Simulation summary

Ba2S (space group P4/nmm) was studied in r2SCAN, where its largest atomic moment equals 0.05 μB, its magnetisation equals 0.00 T and its size of the spin polarisation at Fermi level equals 0.00 %.